Calculated properties

According to r²SCAN, MgZn4InAlO8 [R3m] has a vertical energy gap from the conduction band edge to the next band up of 1.07 eV, a smallest energy separation to the next band among states near the valence band maximum of 0.00 eV, a m<sub>h</sub>* along the lightest direction of 1.35 m_e, a splitting between the spin-up and spin-down valence band maxima of 0.00 eV and a VB1–VB2 splitting at the VBM of 0.00 eV. At the r2SCAN+U level, CoSr<sub>2</sub>TeO<sub>6</sub> [P2<sub>1</sub>/c, no. 14] shows a vertical energy gap from the conduction band edge to the next band up of 0.82 eV, a smallest energy separation to the next band among states near the valence band maximum of 0.04 eV, a m<sub>h</sub>* along the lightest direction of 2.65 m_e, a hole effective mass in the heaviest direction of 3.32 m_e, a splitting between the spin-up and spin-down valence band maxima of 0.00 eV and a VB1–VB2 splitting at the VBM of 0.10 eV.